We ran r2SCAN on the (11-20) surface of MgY2CoO6 in R-3 (10.8 Å film) and found that its ionization energy is 6.01 eV.

When the Ti4GaC2Se(11-20) surface in P-6m2 (t_film = 4.7 Å) is calculated with PET-MAD-S 1.6 (machine-learned potential), the surface energy per unit area is 2.23 J/m^2.